Computed values

| Formula | Space group | Case | Method | Result |
|---|---|---|---|---|
| trigonal SnGeSi | P3m1 | +2% isotropic strain within the (0001) plane | r2SCAN meta-GGA | density of states within about 0.2 eV of the Fermi level 0.037 states/eV per atom; energy relative to the unstrained cell 9.159 meV/atom; mean in-plane stress, positive in tension 2.751 GPa |
| tetragonal AgMg2GaSe4 | I-42m | - | DFT (PBEsol) | mean electron effective mass 0.13 electron masses |
| orthorhombic SrCaRh2Zn | Imm2 | - | MS-PBEl | density of states within about 0.2 eV of the Fermi level 0.726 states/eV per atom |
| monoclinic Sc6BiSbPS3 | C2 | - | rev-vdW-DF2 | density of states within about 0.4 eV of the Fermi level 0.450 states/eV per atom |